| Formula | Space group | Case | Method | Remark | Result | experiment |
|---|---|---|---|---|---|---|
| Ti3Cu4 | I4/mmm | (110) surface | r²SCAN | - | ΔE_H* (r2SCAN) -0.763 eV | - |
| cubic In₅AgS₈ | - | - | DD-r2SCANH with spin-orbit coupling | - | computed bandgap 1.2 eV | In5AgS8 (Fd-3m): band gap 1.8 eV (Pt-loaded photocatalyst) |
| triclinic CuBi₃Ge₆O₁₈ | #1 | - | r2SCANh | - | atomic volume 15 Å3/atom | - |
| hexagonal K₂Se₂ | #189 | - | r2SCAN+rVV10 | - | atomic volume 34 Å3/atom | - |
| MnIr4 | I4/m | - | r²SCAN | - | atomic volume 14 Å3/atom | - |
| Zr4GaC2 | Cmcm | (001) surface | r2SCAN+rVV10 | - | E_surf 2.2 J/m^2 | - |
| orthorhombic CoZr₃N | #63 | - | r²SCAN | - | ρ 7.12 g/cm3; energy relative to the most stable decomposition products -8 meV atom⁻¹; cohesive energy Ec 6.28 eV per atom; electronic density of states at the Fermi level N(EF) 0.43 per eV per atom | - |
| LaPtO3 | Pbcm | - | r²SCAN | - | net spin moment 0.0 μB/atom | - |
| rock salt MgSe | #225 | - | HSE06 | - | computed minimum direct energy gap 3.61 eV | MgSe (zincblende, F-43m): band gap 4.0 eV |
| tetragonal AlFe₃Mn₄ | #99 | - | r²SCAN | - | ρ 6.57 g/cm3; energy relative to the most stable decomposition products 56 meV atom⁻¹; cohesive energy Ec 3.86 eV per atom; electronic density of states at the Fermi level N(EF) 0.72 per eV per atom | - |
| orthorhombic PtCaSb | #62 | - | r²SCAN | - | shear modulus of elasticity 41 GPa; Young's modulus 106 GPa | - |
| orthorhombic BeGd₂SrO₅(021) surface | #62 | - | r²SCAN | - | E_surf 1.0 J/m^2 | - |
| orthorhombic YSeS | #71 | - | r²SCAN | - | formation enthalpy -1.9 eV per atom | - |
| tetragonal TaScGe | #139 | - | r2SCAN+rVV10 | the magnetic order is undecided | net spin moment 0.0 μB/atom | - |
| triclinic Sr₁₆Ge₇RuO₃₂ | #1 | - | r2SCANh | - | max. atomic moment 0.98 Bohr magnetons; spontaneous magnetization 0.03 T | - |
| hexagonal Mn₆TbGe₆ | #191 | - | r²SCAN | - | atomic volume 15 Å3/atom | - |